Simulation summary

HSE06 predicts that Sn<sub>Al</sub> in alpha-Al<sub>2</sub>O<sub>3</sub> (charge 0, spin 1/2, about C3 symmetry, nucleus: Al with 6 O at 1.85 to 2.01 Å, 4.94 Å from the atom with the most spin, mean of 3 alike) (remark: this charge is never the stable one) has a ²⁷Al nuclear quadrupole coupling constant (NQCC) of 2.68 MHz, an asymmetry parameter η of 0.42 and a Voronoi atomic spin population ρ of 0.001 electrons.
HSE06 predicts that a V<sub>Al</sub>-H<sub>i</sub> pair in AlN (charge 0, spin 1, about Cs symmetry, nucleus: Al with 4 N at 1.87 to 1.89 Å, 1.89 Å from the atom with the most spin, mean of 2 alike) has a ²⁷Al nuclear quadrupole coupling constant (NQCC) of 3.75 MHz, an asymmetry parameter η of 0.43, a Voronoi atomic spin population ρ of 0.004 electrons, a s-orbital spin population in the atom's PAW sphere of -0.003 electrons, a net p-electron spin within the atom's projector augmented-wave sphere of -0.003 electrons and a d-orbital spin population in the atom's PAW sphere of 0.005 electrons.